Simulation summary

| formula | space group | method | result |
|---|---|---|---|
| Rh4PdPt4 | I4/mmm | DFT-r2SCAN | net magnetic moment μ 0.62 μ_B/atom |
| Ba₇Ti₂Ta₄O₂₁ | R-3m, rhombohedral | DFT-r2SCAN | distance between the nearest tantalum and oxygen atoms 1.85 Å; distance between the nearest titanium and oxygen atoms 1.85 Å; distance between the nearest barium and oxygen atoms 2.67 Å |
| Zn2V4O9 | P-1 | r²SCAN+U | slope of Eg versus pressure 1.3 meV/GPa; calculated dE_g/d ln V -0.26 eV; calculated change in the smallest direct energy gap per unit volumetric strain -1.04 eV; normalized volume derivative of the magnetic moment, (V/M)(dM/dV) 0.25; bulk modulus 202 GPa |
| FrEuCl₃ | I4/mcm, tetragonal | r²SCAN+rVV10 | ΔEf -2.61 eV/atom |